Simulation summary

HfC (space group Fm-3m), dissolved Li, rich limits set by the pure elements or spontaneous vacancies, ignoring other compounds; optB86b-vdW on r2SCAN geometries (remark: the same calculation in r2SCAN missed its lab check); equilibrium activation energy Q for diffusion via Hf vacancies in the Hf-rich limit, measured from its lowest-energy site 12.49 eV; equilibrium activation energy for diffusion by the Hf vacancy mechanism, relative to its most stable site (C-rich limit) 9.66 eV
HfN (hafnium nitride) (space group Fm3̄m), K solute, rich limits set by the pure elements or spontaneous vacancies, ignoring other compounds; optB86b-vdW on r2SCAN geometries (remark: the same calculation in r2SCAN missed its lab check); equilibrium activation energy Q for diffusion via Hf vacancies in the Hf-rich limit, measured from its lowest-energy site 6.10 eV; equilibrium activation energy for diffusion by the Hf vacancy mechanism, relative to its most stable site (N-rich limit) 4.44 eV